Computed values

Crystal; System; Method; Result
α-cristobalite SiO2(101) with 4.9 F per nm²; ligand transfer F* + Zn(CH3)2 → CH3* + ZnF(CH3), which hands CH3 to a top Si atom (originally bonded to 3 O and 1 F), 1.63 nm² cell; r2SCAN+rVV10; length of the new C-Si bond in the product 1.83 Å
H-passivated Si(100)-2×1 with each dimer atom bonded to one H; "reaction hexyne → C6H10* (in which the surface's Si-Si bond parts; hexyne = 3-hexyne), slab cell with a surface area of 1.18 nm²"; r2SCAN+rVV10; "length of the new C-Si bond in the product (shorter of two) 1.89 Å; length of the new C-Si bond in the product (longer of two) 1.89 Å"
stepped 4H-SiC(000-1) surface with bilayer steps, H-terminated except at the reaction site; "reaction C2H2(g) → C2H2* (addition to dangling bonds; one C atom bonds to each site) at an atom of a step's edge and a top atom bonded to it (bare Si and bare C), lateral cell area of 2.62 nm²"; r2SCAN+rVV10; "length of the new C-Si bond in the product 1.87 Å; length of the new C-C bond in the product 1.52 Å"